C₂NbSi (space group P3m1, trigonal); PBE; volume 12 Å³ per atom
SnGeO2 (space group P4/nmm); vdW-DF-cx; formation energy -1.3 eV per atom
InIrMnNi (space group F-43m, cubic); PBEsol; density of states within about 0.2 eV of the Fermi level 0.637 states/eV per atom; mean Fermi velocity 3.867 10⁵ m/s; spin polarisation near the Fermi level -25.23 %; largest spin moment on one atom 3.432 μB
AlGa₂Sb₃ (space group P3m1, trigonal), ε_biax = -1.6% in the (0001) plane; PET-OMAD-S (machine-learned potential); energy relative to the unstrained cell 5.077 meV/atom; mean in-plane stress, positive in tension -1.819 GPa